Calculated properties

[SevenNet-l3i5 (machine-learned potential)] Cu4PtTa [F-43m]: longitudinal speed of sound in a polycrystal = 4.413 km/s, transverse speed of sound in a polycrystal = 1.837 km/s, elastic Debye temperature = 262.6 K
[PET-MAD-S 1.6 (machine-learned potential)] InGa2NPAs [P1]: longitudinal speed of sound in a polycrystal = 5.306 km/s, transverse speed of sound in a polycrystal = 3.006 km/s, elastic Debye temperature = 372.1 K
[PBEsol] ordered AuInTe1.5Se0.5 [P1]: longitudinal speed of sound in a polycrystal = 2.322 km/s, transverse speed of sound in a polycrystal = 1.261 km/s, elastic Debye temperature = 136.9 K
[HISS] ordered Mg1.5Zn0.5Si [Pn-3m]: longitudinal speed of sound in a polycrystal = 6.821 km/s, transverse speed of sound in a polycrystal = 4.177 km/s, elastic Debye temperature = 504.8 K
[PBEsol] Ca2SbPtN2 [Pmmm]: longitudinal speed of sound in a polycrystal = 4.538 km/s, transverse speed of sound in a polycrystal = 2.349 km/s, elastic Debye temperature = 300.0 K
[PBEsol] Cs2Rb6Te3Se [Fmm2]: longitudinal speed of sound in a polycrystal = 2.404 km/s, transverse speed of sound in a polycrystal = 1.245 km/s, elastic Debye temperature = 113.0 K
[PET-OMAD-S (machine-learned potential)] In2Ti6N [Fm-3m]: longitudinal speed of sound in a polycrystal = 5.531 km/s, transverse speed of sound in a polycrystal = 2.806 km/s, elastic Debye temperature = 374.2 K
[PET-OMat-S (machine-learned potential)] PtHfBa2O6 [Fm-3m]: longitudinal speed of sound in a polycrystal = 5.662 km/s, transverse speed of sound in a polycrystal = 3.215 km/s, elastic Debye temperature = 440.9 K